DFT results

- Ta2NiAl3 in P63/mmc, at 10 GPa: r²SCAN density of states within about 0.4 eV of the Fermi energy 0.386 states/eV per atom
- tetragonal SrMoO₄, +3% biaxial strain in the (100) plane: GGA-PBEsol εs 10.5; vs experiment: unstrained SrMoO4 (I41/a): static permittivity = 9.49 (ceramic, microwave frequency)